Calculated properties

According to Boltzmann equation in r²SCAN+rVV10, rhombohedral ordered Mg0.5Zn0.5Te0.5Se0.5 [R3m] has a relative coherence contribution to the lattice thermal conductivity at room temperature (BTE, r2SCAN) of 0.93 %, a highest-to-lowest directional ratio of lattice thermal conductivity κl at room temperature obtained by solving the BTE with r2SCAN force constants of 1.10, a lowest directional κL at room temperature (r2SCAN, phonon BTE) of 6.96 W m-1 K-1, a mean ratio of phonon line width to phonon frequency at room temperature (DFT-BTE, r2SCAN) of 1.36 % and a direction-averaged lattice thermal conductivity κL at room temperature from dispersion-corrected r2SCAN of 7.19 W m-1 K-1. According to HSE06, CsLaSe2 [R-3m] has a computed smallest direct band-gap energy Eg,dir of 3.28 eV. According to r2SCAN, WC-type RuB has a lowest principal resistivity ρ_min at room temperature (phonon scattering only) of 4.98 uOhm cm. At the r2SCAN level, rhombohedral Pt3Au [R-3m] shows a √⟨v_F²⟩ of 4.75 10⁵ m/s. According to r2SCAN, the (311) facet of cubic AgIn5S8 [F-43m] has a specific surface energy of 0.45 J/m². At the r2SCAN level, Zr5N6 [C2/m] shows a ΔHf of -1.84 eV per atom. At the r²SCAN+U level, quadruple perovskite LaCu3Cr4O12 shows a Debye average elastic wave velocity (vm) of 4.96 km/s, a maximum sound velocity over all directions of 8.10 km/s, a slowest speed of sound in any crystal direction of 4.31 km/s, a polycrystalline specific acoustic impedance ρv_L of 48.8 MRayl and a minimum lattice thermal conductivity at room temperature (Cahill model) of 1.51 W m-1 K-1. At the HSE06 level, orthorhombic MgSn2O5 [Cmcm] shows a computed smallest direct band-gap energy Eg,dir of 3.84 eV, a computed fundamental gap including spin–orbit effects of 3.67 eV, a ρ of 5.49 g/cm3 and an energy above the convex hull of competing phases of 46 meV per atom. At the HSEsol level, orthorhombic InAsO3 [Pnma] shows a ΔHf of -1.44 eV per atom. According to Boltzmann equation in r²SCAN, with O's mass set to 49.6, tetragonal SrAu2O4 [I41/a] (temperature: 300, mass of: O, mass: 49.6) has a wave-like tunneling fraction of the lattice thermal conductivity at room temperature from the Boltzmann transport equation in r2SCAN with the mass of one element altered of 2.84 %, a 4-phonon to total scattering rate ratio τ_4ph⁻¹/τ_tot⁻¹ for heat-carrying modes with one element's mass rescaled (phonon BTE, r2SCAN, 300 K) of 3.9 %, a Λ50 at room temperature (phonon BTE, r2SCAN, mass of one element changed) of 50.5 nm, a r2SCAN phonon thermal conductivity in the a direction at room temperature from Boltzmann transport theory with one element's mass artificially altered of 7.88 W m-1 K-1, a κL along b at room temperature (r2SCAN, phonon BTE, modified mass for one element) of 7.88 W m-1 K-1 and a c-axis lattice thermal conductivity at room temperature from the Boltzmann transport equation in r2SCAN with the atomic mass of one element altered of 9.34 W m-1 K-1. According to strained cells' levels (r²SCAN, without spin-orbit coupling), tetragonal AgMg2GaS4 [I-42m] has a hole deformation potential of 0.8 eV. At the r²SCAN+rVV10 level, rhombohedral CaNi3 [R-3m] shows a ratio of the second-largest to the largest principal plasma energy of 1, a solar absorptance of a flat surface of 38 %, a daylight transmittance at a film thickness of 10 nm of 26 %, a Q_LSP (−ε′/ε″) at 633 nm of 0.32, a power reflection coefficient at 633 nm of 60 % and a ΔR between polarizations at 633 nm of 6 points.